DFT results

r2SCAN+D3(BJ) run on Al3Ga2InN6 in Cm, +1.5% (001) biaxial strain finished: theoretical band gap = 2.74 eV
HSEsol+SOC run on BGa3P3Sb in Amm2 finished: theoretical band gap = 1.37 eV
DFT-LDA run on NNi3Sn in Pm-3m, (111) plane strained biaxially by +3%, remaining dimensions unchanged finished: theoretical band gap = 0.00 eV
HSE06 hybrid DFT run on MgNa2Se4Sn in I-4 finished: theoretical band gap = 2.71 eV